Calculated properties

r2SCAN gives cubic dipotassium hexabromorhenate ((001) plane strained biaxially by +1.2%) (remark: not the ground state) a net magnetic moment μ of 0.33 μB/atom.
PBEsol predicts that cotunnite-type calcium dihydride (Pnma, orthorhombic) has a formation enthalpy of -0.62 eV atom⁻¹. As measured, it has a formation enthalpy of -186.2 kJ/mol, or -0.6433 eV/atom (298 K).